First-principles data

Mg5Se2Te3 (I-4m2) was studied in PBEsol, where its volume equals 30.3 Å^3/atom.
TiPtGe (P6̄2m, hexagonal) was studied in r2SCAN-L, where its average DOS within approximately ±0.2 eV of the Fermi level equals 0.566 states/eV per atom.
Cs₂KLa₃Te₃Se₃ (P1, triclinic) was studied in PBEsol, where its isotropic aggregate VS equals 1.786 km s⁻¹, its θD from elastic constants equals 177.2 K and its directionally averaged hole effective mass (harmonic mean) equals 0.526 m_e.
Within LDA+SOC, Cs2MgPbSe4 (I-42m) (remark: without LO-TO splitting) is found to have a highest Γ-point phonon frequency of 274 cm^-1.
Within PBEsol, PbZnSe₂ (I4̄2d, tetragonal) is found to have an electron effective mass m* of 0.33 m_e.
AuRhCu₂ (P4/mmm, tetragonal) was studied in PBEsol, where its elastic constant C13 equals 192.7 GPa, its elastic constant C33 equals 193.3 GPa, its elastic constant C44 equals 114.3 GPa, its Drude plasma energy ħω_p along the c axis equals 5.157 eV, its ρ0λ averaged over transport directions equals 9.685 10⁻¹⁶ Ω m² and its basal-plane resistivity scaling figure of merit (ρ0λ) equals 9.895 10⁻¹⁶ Ω m².
Within SevenNet-l3i5 (machine-learned potential), YNi₂Ge (R3̄m, rhombohedral) is found to have an enthalpy of formation of -0.60 eV per atom.
Sn₇Ge₆Pb₂Si (Pm, monoclinic) was studied in LDA, where its volume equals 28.2 Å^3/atom.